Calculated properties

rhombohedral Mg2Zn5O7 [R3m, No. 160] by DFT (PBEsol) -> atomic volume 11.9 Å3/atom